SiI2(CH3)2* dissociation into SiI2CH3* and CH3* on Mo(110) | harmonic transition-state theory on r²SCAN+rVV10//rev-vdW-DF2 (remark: the same calculation in rev-vdW-DF2 missed its lab check on barriers; the path may rise further; it probably has a faster way to split; only an estimate, as no saddle converged; further bonds break past the saddle) | log10 of the forward rate constant in s⁻¹ (200 °C) 8.3 | log10 of the forward rate constant in s⁻¹ (300 °C) 8.9 | log10 of the forward rate constant in s⁻¹ (400 °C) 9.4 | log10 of the backward rate constant in s⁻¹ (300 °C, per site at unit coverages) 5.0 | log10 of the reaction probability per collision from the gas (300 °C) 0.0
reaction Ru(EtCp)(dmpd)* → Ru(EtCp)* + dmpd* on Ru(10-15) precovered with 11.8 H per nm², 1.69 nm² cell, dmpd: 2,4-dimethylpentadienyl | harmonic transition-state theory on optB88-vdW//rev-vdW-DF2 (remark: the same calculation in rev-vdW-DF2 missed its lab check on clean surfaces' barriers; may be too fast, as any rise to the separated fragments isn't counted) | log10 of the forward rate constant in s⁻¹ (200 °C) 8.5 | log10 of the forward rate constant in s⁻¹ (300 °C) 9.3 | log10 of the forward rate constant in s⁻¹ (400 °C) 9.9 | log10 of the reaction probability per collision from the gas (300 °C, if the layer doesn't block it) 0.0
reaction Rh(cod)(Cp)* + O* → Rh(cyclo[CH2CH2CHCHCH2CHCHCH])(Cp)* + OH* on Rh(211), cod: 1,5-cyclooctadiene | harmonic transition-state theory on rev-vdW-DF2 (remark: this method missed its lab check on barriers) | log10 of the forward rate constant in s⁻¹ (200 °C, per site at unit coverages) 1.2 | log10 of the forward rate constant in s⁻¹ (300 °C, per site at unit coverages) 3.2 | log10 of the forward rate constant in s⁻¹ (400 °C, per site at unit coverages) 4.7 | log10 of the backward rate constant in s⁻¹ (300 °C, per site at unit coverages) -8.3
*CCH2CH2CHCCH2CHC + *O → *CCH2CH2CCCH2CHC + *OH on Ir(211) | harmonic transition-state theory on r²SCAN+rVV10//rev-vdW-DF2 (remark: the same calculation in rev-vdW-DF2 missed its lab check on barriers) | log10 of the forward rate constant in s⁻¹ (200 °C, per site at unit coverages) -1.1 | log10 of the forward rate constant in s⁻¹ (300 °C, per site at unit coverages) 1.4 | log10 of the forward rate constant in s⁻¹ (400 °C, per site at unit coverages) 3.2 | log10 of the backward rate constant in s⁻¹ (300 °C, per site at unit coverages) -2.9